Computed values

1. triclinic C44H24N4 (P-1): r2SCAN+rVV10 electron effective mass m_n* (density of states) 3.3 m0, N_c at 300 K 1.5e+20 cm⁻³, splitting between the lowest and second-lowest conduction bands 1.95 eV, hole effective mass m_p* 11 m0, effective hole mass for density of states calculations 6.9 m0, effective valence band density of states (300 K) 4.5e+20 cm⁻³